Simulation summary

At the DFT (PBEsol) level, Sr-doped monoclinic Hf0.5Zr0.5O2 (P21/c) with Sr on 6.25% of cation sites and charge-compensating vacancies on 3.12% of O sites (epitaxially strained to the (111) plane of the polar phase at 0% biaxial strain, in its own lowest-energy orientation, single Hf15Zr15Sr2O62 SQS) (remark: not checked against measurements; the monoclinic phase is strongly distorted) shows a shortest cell edge in the pseudocubic setting of 5.107 Å, an intermediate pseudocubic lattice parameter of 5.176 Å and a longest edge of the pseudocubic cell of 5.414 Å.

According to transition-state theory on r2SCAN+rVV10, the reaction Hf(NEtMe)4 → C12H31HfN4* + H* (by C-H scission; Hf(NEtMe)4 = tetrakis(ethylmethylamido)hafnium) at a full inhibitor layer of ethanol (bound by EtOH → C2H5O* + ½ H2; 6.7 per nm²), less one molecule per cell, on clean W(110) surface (1.48 nm² supercell, gas pressure 10 Pa) (remark: not checked against measurements; the reference layer relaxed to a lower form; with estimated vibrations) has a k_B T² d ln k/dT for the reaction from the adsorbed state at 250 °C of 1.58 eV, a log10 of the prefactor of the reaction from the adsorbed state in s⁻¹ at 250 °C of 9.4, a lg(k/s⁻¹) for the reaction starting from the adsorbed state, 250 °C of -5.8, a log10 of the backward rate constant (s⁻¹) at 250 °C of 3.4 and a decadic logarithm of the reaction probability per incident molecule at 250 °C of -19.2.